[DD-PBE0 on HSE06 geometries] monoclinic zirconium oxide [P21/c], V_O–Ti_Zr, charge +1, spin 1/2, on the O site with 3 Zr at a mean 2.09 Å, about C1 symmetry, nucleus: Zr with 7 O at 2.07 to 2.31 Å, 3.34 Å from the atom with the most spin (remark: hardly checked against measurements for such a metal; the isotropic part lacks core polarization): Zr-91 spin-dipolar hyperfine constant A_dip (A∥ = A_iso + 2A_dip) = -0.46 MHz
[DD-PBE0 on HSE06 geometries] ordered Hf0.5Zr0.5O2 [Pc], H_i–Sc_Hf, polar orthorhombic phase, Hf and Zr in alternate (001) planes, charge -1, spin 1/2, about C1 symmetry, nucleus: Zr with 7 O at 2.05 to 2.25 Å, 3.54 Å from the atom with the most spin (remark: hardly checked against measurements for such a metal; this charge is never the stable one; the orbital term is left out, and may be large; the isotropic part lacks core polarization): Zr-91 spin-dipolar hyperfine constant A_dip (A∥ = A_iso + 2A_dip) = 0.97 MHz